First-principles data

We ran r2SCAN+rVV10//rev-vdW-DF2 on Ni(CH3C(O)CHC(CH2)O) adsorbed on Ni/Si-terminated NiSi(010) (axes b < a < c) (remark: the same calculation in rev-vdW-DF2 missed its lab check) and found that its formation energy (against Ni(s), CH4(g), H2O(g) and H2(g)) is 3.70 eV.

When O interstitial in amorphous In-Ga-Zn-O (In:Ga:Zn = 1:3:6) (at a site where it rests at charge 0 as a peroxide ion, with O bonded to Zn at 1.92 Å, Zn at 1.95 Å, Zn at 2.24 Å, and O bonded to Zn at 1.98 Å, Zn at 2.10 Å, Fermi level at the conduction band minimum, against ½O2) is calculated with HISS (remark: a learned potential made the glass; not checked against measurements, and a related check on crystals missed; one site in one model), the formation energy (charge 0) is 1.09 eV.

When OH adsorbed on N-terminated ε-TaN(10-11) is calculated with r2SCAN+rVV10//rev-vdW-DF2 (remark: the same calculation in rev-vdW-DF2 missed its lab check), the formation energy (against H2O(g) and H2(g)) is -2.33 eV.

When CF2 adsorbed on the Ir (111) facet is calculated with RPBE//rev-vdW-DF2 (remark: the same calculation in rev-vdW-DF2 missed its lab check), the formation energy (against HF(g), CH4(g) and H2(g)) is 2.62 eV.

When Cu(CF3C(O)CC(CF3)O) adsorbed on Al-terminated θ-CuAl2(001) is calculated with rev-vdW-DF2 (remark: this method missed its lab check), the formation energy (against Cu(s), H2O(g), CH4(g), HF(g) and H2(g)) is 7.97 eV.

When MoHO2F adsorbed on Mo(110) is calculated with rev-vdW-DF2 (remark: this method missed its lab check), the formation energy (against Mo(s), HF(g), H2O(g) and H2(g)) is -3.95 eV.

We ran HSE06 (relaxed in HSE06) on F interstitial in amorphous In-Ga-Zn-O (In:Ga:Zn = 2:1:2) (at a site where it rests at charge -1 as a fluoride ion, with F bonded to Zn at 2.18 Å, In at 2.30 Å, In at 2.45 Å, Fermi level at the conduction band minimum, against ½F2) (remark: a learned potential made the glass; not checked against measurements; one site in one model) and found that its formation energy (charge -1) is -2.98 eV.

We ran r2SCAN+rVV10//rev-vdW-DF2 on cyclo[BBB](ads) on Ru(0001) (remark: the same calculation in rev-vdW-DF2 missed its lab check; some starts fell apart, so it may be short-lived) and found that its formation energy (against BH3(g) and H2(g)) is -3.38 eV.

When CH2CC adsorbed on W(110) is calculated with rev-vdW-DF2 (remark: this method missed its lab check), the formation energy (against CH4(g) and H2(g)) is 1.98 eV.

When O interstitial near the amorphous Al2O3/amorphous InGaZnO4 interface (1.5 Å into the amorphous InGaZnO4 from interface 1, bonded to 1 O at charge +2, bonded to 1 Al + 1 Ga at charge -2, Fermi level at the VBM of amorphous InGaZnO4, against O2 molecules) is calculated with HISS (remark: one site in one model; includes a wider rearrangement of the stack; not converged with the cell's size; its depth differs with its charge; not checked against measurements), the formation energy (charge -1) is 4.48 eV.

When Rh(PF3) adsorbed on Rh(111) precovered with 3.0 PF3 per nm² (1.01 nm² cell) is calculated with optB88-vdW//rev-vdW-DF2 (remark: the same calculation in rev-vdW-DF2 missed its lab check on clean surfaces), the formation energy (against Rh(s), HF(g), PH3(g) and H2(g)) is -1.95 eV.

When adsorbed SiClF on silicon-terminated MoSi2(10-11) (hexagonal polymorph) is calculated with r2SCAN+rVV10//rev-vdW-DF2 (remark: the same calculation in rev-vdW-DF2 missed its lab check; some starts fell apart, so it may be short-lived), the formation energy (against HF(g), SiH4(g), HCl(g) and H2(g)) is -3.05 eV.

When AlHCl adsorbed on the Al/Sc termination of Al3Sc(111) is calculated with rev-vdW-DF2 (remark: this method missed its lab check), the formation energy (against Al(s) and HCl(g)) is -1.93 eV.

We ran rev-vdW-DF2 on CHCHN* on Si-terminated NiSi2(111) (remark: this method missed its lab check) and found that its formation energy (against CH4(g), NH3(g) and H2(g)) is 2.86 eV.

We ran HISS on F interstitial defect in amorphous InGaZnO4 (at a site where it rests at charge -1 as a fluoride ion, with F bonded to Zn at 2.16 Å, In at 2.24 Å, Fermi level at the conduction band minimum, against ½F2) (remark: a learned potential made the glass; not checked against measurements; one site in one model) and found that its formation energy (charge -1) is -3.67 eV.

When an interstitial O2 molecule in a-InGaZnO of composition In:Ga:Zn = 3:2:1 (at a site beside a void where it rests at charge 0 as a triplet O2 molecule, with O bonded to no metal, and O bonded to In at 2.58 Å, Fermi level at the conduction band minimum, against O2 gas) is calculated with HSE06 (relaxed in HSE06) (remark: a learned potential made the glass; not checked against measurements, and a related check on crystals missed; without dispersion; one site in one model), the formation energy (charge 0) is 1.17 eV, the formation energy (charge -1) is 0.46 eV and the formation energy (charge -2) is 0.15 eV.

When substitutional N on the O site in amorphous In-Zn-O (In:Zn = 1:3) (at an O site originally bonded to Zn at 1.96 Å, Zn at 1.96 Å, Zn at 2.00 Å, Zn at 2.05 Å, Fermi level at the conduction band minimum, against ½N2 and ½O2) is calculated with HSE06 (remark: a learned potential made the glass; not checked against measurements, and a related check on crystals missed; one site in one model), the formation energy (charge +1) is 5.84 eV and the formation energy (charge -1) is 3.93 eV.

When Mo(NH3)Br3 on Mo/N-terminated β-Mo2N(001) is calculated with r2SCAN+rVV10//rev-vdW-DF2 (remark: the same calculation in rev-vdW-DF2 missed its lab check; may include the slab's own magnetism; some starts fell apart, so it may be short-lived), the formation energy (against Mo(s), HBr(g), NH3(g) and H2(g)) is -6.42 eV.

When the surface ring cyclo[C(CH2CH3)CH2CH2CHCH] on Si-terminated IrSi(011) (in the setting with b < a < c) is calculated with rev-vdW-DF2 (remark: this method missed its lab check), the formation energy (against CH4(g) and H2(g)) is 4.72 eV.

When a molecule of N2 occupying an interstice in an amorphous oxide of In and Zn in the atomic ratio 2:1 (at a site beside a void where it rests at charge 0 as an N2 molecule, with N bonded to In at 2.61 Å, and N bonded to no metal, Fermi level at the conduction band minimum, against N2 gas) is calculated with HSE06 (relaxed in HSE06) (remark: a learned potential made the glass; not checked against measurements; without dispersion; one site in one model), the formation energy (charge 0) is 1.67 eV.

We ran HSE06 on one extra H2O molecule (intact or dissociated into two OH groups) in amorphous In-Ga-Zn-O (In:Ga:Zn = 2:1:3) (at a site beside a void where it rests at charge 0 as two hydroxyls, with O bonded to Zn at 1.92 Å, Zn at 2.01 Å, In at 2.25 Å, and O bonded to Zn at 1.92 Å, Zn at 2.06 Å, Zn at 2.20 Å, Fermi level at the conduction band minimum, against water vapour) (remark: a learned potential made the glass; not checked against measurements, and a related check on crystals missed; without dispersion; one site in one model) and found that its formation energy (charge 0) is -0.61 eV.

We ran rev-vdW-DF2 on Ru(CH3C(O)CC(CH3)O)(acac)(CO)2 adsorbed on Ru/Si-terminated CsCl-type RuSi(110) (acac: acetylacetonate) (remark: this method missed its lab check) and found that its formation energy (against Ru(s), CH4(g), H2O(g) and H2(g)) is 12.92 eV.

When chlorine substituting for oxygen in amorphous indium gallium zinc oxide (In:Ga:Zn = 2:2:1) (at an O site originally bonded to Ga at 1.86 Å, In at 2.09 Å, In at 2.23 Å, Fermi level at the conduction band minimum, against ½Cl2 and ½O2) is calculated with r²SCAN (remark: a learned potential made the glass; not checked against measurements; one site in one model; in a larger cell the conduction band may take its electrons; the ion has left its site, so it's more like an interstitial near a neutral vacancy), the formation energy (charge -1) is 2.20 eV.

We ran HISS on substitutional N on the O site in amorphous In-Ga-O (In:Ga = 1:2) (at an O site originally bonded to Ga at 1.84 Å, Ga at 1.88 Å, In at 2.17 Å, Fermi level at the conduction band minimum, against ½N2 and ½O2) (remark: a learned potential made the glass; not checked against measurements, and a related check on crystals missed; a single hole may be bound too weakly; one site in one model) and found that its formation energy (charge 0) is 4.79 eV.

We ran HSE06 (relaxed in HSE06) on an interstitial O2 molecule in a-InGaZnO of composition In:Ga:Zn = 2:3:1 (at a site beside a void where it rests at charge 0 as a triplet O2 molecule, with O bonded to no metal, and O bonded to no metal, Fermi level at the conduction band minimum, against O2 gas) (remark: a learned potential made the glass; not checked against measurements, and a related check on crystals missed; without dispersion; one site in one model; includes a lasting rearrangement of the glass) and found that its formation energy (charge -2) is -0.60 eV.

We ran r2SCAN+rVV10 on an S vacancy near the interface of h-BN on monolayer MoS2 (1.5 Å into the monolayer MoS2 from interface 2, at a site bonded to 3 Mo, Fermi level at the VBM of monolayer MoS2, against orthorhombic S8) (remark: one site in one model; not converged with the cell's size; not checked against measurements) and found that its formation energy (charge -2) is 6.46 eV.

When vacant O site near the boundary between non-crystalline Al2O3 and non-crystalline InGaZn4O7 (0.1 Å into the amorphous Al2O3 from interface 1, at a site bonded to 2 Al + 2 Zn, Fermi level at the VBM of amorphous InGaZn4O7, against O2 molecules) is calculated with HSE06 (remark: one site in one model; not converged with the cell's size; not checked against measurements), the formation energy (charge 0) is 4.99 eV.

We ran r²SCAN on chlorine interstitial defect in a-In-Ga-O, In/Ga = 3/1 (at a site where it rests at charge -1 as a chloride ion, with Cl bonded to In at 2.59 Å, In at 2.61 Å, In at 2.69 Å, In at 2.95 Å, Fermi level at the conduction band minimum, against ½Cl2) (remark: a learned potential made the glass; not checked against measurements; one site in one model; includes a lasting rearrangement of the glass) and found that its formation energy (charge -1) is -0.22 eV.

We ran optB88-vdW//rev-vdW-DF2 on PF* on Si-terminated CoSi2(111) (remark: the same calculation in rev-vdW-DF2 missed its lab check) and found that its formation energy (against HF(g), PH3(g) and H2(g)) is -1.02 eV.

We ran r2SCAN+rVV10//rev-vdW-DF2 on CHCHCHCO adsorbed on the Cu (111) facet (remark: the same calculation in rev-vdW-DF2 missed its lab check) and found that its formation energy (against CH4(g), H2O(g) and H2(g)) is 6.69 eV.

When nitrogen substituting for oxygen in amorphous indium gallium zinc oxide (In:Ga:Zn = 1:1:2) (at an O site originally bonded to Zn at 1.98 Å, In at 2.11 Å, Zn at 2.13 Å, In at 2.21 Å, Fermi level at the conduction band minimum, against ½N2 and ½O2) is calculated with r²SCAN (remark: a learned potential made the glass; not checked against measurements, and a related check on crystals missed; one site in one model), the formation energy (charge +1) is 5.24 eV and the formation energy (charge -1) is 3.87 eV.

When a Si vacancy near the interface of SiO2 on 4H-SiC(11-20) (0.7 Å into the 4H-SiC from interface 2, at a site bonded to 3 C + 1 O, Fermi level at the VBM of 4H-SiC, against Si) is calculated with r²SCAN (remark: one site in one model; the defect moves or rebonds away from this site; probably a metastable form; not checked against measurements), the formation energy (charge -1) is 6.34 eV.